Within optB88-vdW, Sn_{Al} in AlFeMnV [No. 216] (1 out of 8) is found to have a density of states within about 0.4 eV of the Fermi level of 0.814 states/eV per atom, a spin polarisation near the Fermi level of -50.99 %, a net spin moment of the cell of 6.718 μB and a largest spin moment on one atom of 0.733 μB.
Within r2SCAN+rVV10, an ultrathin sheet of CoSTe [No. 156] (N = 4 layers) is found to have a density of states within about 0.2 eV of the Fermi level of 0.475 states/eV per atom.
Within PBEsol, a neutral Ti vacancy in TiCo7 [Fm-3m] (32-atom cell, Ti-rich) (remark: doubtful) is found to have a formation energy of 2.69 eV.
The (100) surface of AgCuAl2S4 [I-42m] (8.0 Å film) was studied in r2SCAN, where its mean distance to the nearest neighbour equals 2.227 Å, its distance between the film's outermost nuclei equals 8.320 Å and its shortest distance between two atoms equals 2.076 Å.
Within HISS, Ga₃La₂Rh₄Zn [No. 115] is found to have a density of states within about 0.4 eV of the Fermi level of 0.357 states/eV per atom.
Ta2NbC3 [Cmcm] was studied in PBEsol, where its formation energy equals -0.67 eV per atom.
Mn2N [P-31m] was studied in r2SCAN+rVV10, where its density of states within about 0.4 eV of the Fermi level equals 0.478 states/eV per atom, its spin polarisation near the Fermi level equals -1.57 % and its largest spin moment on one atom equals 2.490 μB. In experiments on Mn2N (ξ-Fe2N type, Pbcn), the ordered moment is 1.4 μB (for Mn, 230 K, neutron diffraction).
Within PBEsol, a neutral Ni vacancy (site 4 of 4) in Pt2PdNi9 [P4/mmm] (48-atom cell, from the pure elements) is found to have a formation energy of 1.41 eV.
Within r2SCAN, P substituting for Si (site 2 of 2) in BaSrMg2Si2 [P4mm] (1 in 16) (remark: doubtful) is found to have a density of states within about 0.4 eV of the Fermi level of 0.201 states/eV per atom.
a Co₂Ge₂Tm(100) slab [No. 139] (slab thickness = 3.9 Å) was studied in r2SCAN (remark: doubtful: the cell isn't fully relaxed), where its surface energy equals 1.57 J/m².
Co₃FePd₂ [No. 156] was studied in PET-OMat-S (machine-learned potential), where its volume equals 12.7 Å³ per atom.
Within HSE06, the (110) surface of Cs2NaTiCl6 [Fm-3m] (7.3 Å film) is found to have an ionization potential of 5.86 eV.
Within PBEsol, BrCl₃Cs₂I₂Sn [No. 42] is found to have a formation energy of -1.39 eV per atom.
Within r2SCAN+SOC, Sc_{Zn}× in ScZn₂Zr [No. 123] (32-site supercell) is found to have a density of states within about 0.4 eV of the Fermi level of 0.814 states/eV per atom.
Within HSE06, Cd_{Zn} in Ca₃Cu₂Sb₄Zn₂ [No. 164] (1 out of 6) is found to have a substitution energy of 0.07 eV.
Within r2SCAN, Va_{Rh}× in CuRh₃Y₂ [No. 166] (24-site supercell, all Δμ = 0 relative to the elemental phases) is found to have a formation energy of 2.32 eV.
Within PBE0-1/3, Ge_{N} (next to 3 Al and 1 In) in Al₄InN₅ [No. 82] (1 out of 20) is found to have a calculated gap between filled and empty levels of 2.290 eV, a net spin moment of the cell of 1 μB and a largest spin moment on one atom of 0.240 μB.
GaPtSr [No. 187] was studied in MGGAC, where its density of states within about 0.2 eV of the Fermi level equals 0.594 states/eV per atom and its mean Fermi velocity equals 6.137 10⁵ m/s.
Within HISS, Va_{Ca}× (next to 2 Al, 6 Ca and 6 Mg) in AlCa₆Mg₅ [No. 12] (24-site supercell) is found to have a density of states within about 0.4 eV of the Fermi level of 0.563 states/eV per atom.
As₂In₂MgSe₂Zn [No. 6] was studied in SOGGA, where its volume equals 26.2 Å³ per atom.
Within rVV10, a Ca₃CuRh(001) slab [No. 59] (slab thickness = 6.5 Å) (remark: doubtful: it includes the strain energy of another functional's geometry) is found to have a surface energy of 0.64 J/m².
The (001) surface plane of nickel diantimonide (NiSb₂) [No. 205] (slab thickness = 9.3 Å) was studied in r2SCAN, where its surface energy equals 0.55 J/m².
Within HSE06, Cd substituting for Ga (4-fold site) in Ca2Ga2O5 [Ima2] (12.5% Cd) (remark: doubtful: the run may have ended in a false, metastable or unconverged electronic or spin state) is found to have a calculated widest gap near the Fermi level of 3.568 eV and a calculated gap between filled and empty levels of 0.000 eV.
Within PET-MAD-S 1.6 (machine-learned potential), La₃Pt₂RhSn₃ [No. 189] (remark: without LO-TO splitting) is found to have a highest zone-center phonon frequency of 183 cm⁻¹.
Within HSE06, the (100) surface plane of indium phosphide (InP) [No. 136] (slab thickness = 14.3 Å) is found to have a mean distance to the nearest neighbour of 2.515 Å, a distance between the film's outermost nuclei of 12.19 Å and a shortest distance between two atoms of 2.457 Å.
Within PBEsol+DMFT, an orthorhombic perovskite CoF₃Na(001) slab (slab thickness = 10.7 Å) (remark: not the ground state) is found to have a calculated band gap of 5.66 eV.
Within r2SCAN+rVV10, an AgO₈Pd₄(110) slab [No. 12] (slab thickness = 10.4 Å) is found to have a calculated band gap of 0.00 eV.
Within TASK, Sr_{Cs} in CsNa₂P [No. 59] (1 out of 8) is found to have a calculated widest gap near the Fermi level of 1.521 eV and a calculated gap between filled and empty levels of 0.000 eV.
Within PET-OMat-S (machine-learned potential), Cᵢ× in C₂NbTa [No. 187] (32-site supercell, all Δμ = 0 relative to the elemental phases) is found to have a formation energy of 2.80 eV.
Within r2SCAN+rVV10, Al₃Hf₃Ir₂Rh [No. 189] is found to have a formation energy of -0.97 eV per atom.
Within PBEsol, B₂Fe₂Pd [No. 127] is found to have a transverse speed of sound in a polycrystal of 3.300 km/s and an elastic Debye temperature of 523.7 K.
Within HSE06, B2 MoW is found to have a density of states within about 0.4 eV of the Fermi level of 0.361 states/eV per atom.